{"compound": "zinc metavanadate", "space_group": "C2", "system": "(001) biaxial strain, ε = +2.25%", "method": "PBEsol", "remark": "doubtful", "hole mass (harmonic mean over directions) [m_e]": 2.336}